Simulation summary

Q: What does HSE06 on r2SCAN geometries give for an In atom (with a share of the trapped electrons; neighbours O at 2.15, 2.22 and 2.33 Å; nearest metal Zn at 3.01 Å; 2.03 Å from the defect) at an O vacancy holding one H (charge -1; as H on metal; the missing O was bonded to 2 In and 1 Ga; nearest metals Zn at 1.7 Å, In at 2.0 Å, In at 2.5 Å, Zn at 3.0 Å and Ga at 3.5 Å) in amorphous InGaZnO4 quenched at 270 K/ps (remark: such values missed their lab check, which had only other elements; a learned potential made the glass; it may ionize in a larger cell; metals trap two of the electrons, and in HSE06 such forms are almost never as stable as charge +1)?
A: The ¹¹⁵In quadrupolar coupling constant C_Q is 251 MHz and the asymmetry ηQ of the quadrupole coupling tensor is 0.75.